Calculated properties

compound & symmetry & theory & remark & mixing energy relative to Se and S in the C2/c structure [meV per atom] \\
\hline
SeS3 & P1 & RPA@r2SCAN & doubtful: it includes the strain energy of another functional's geometry & 6.901 \\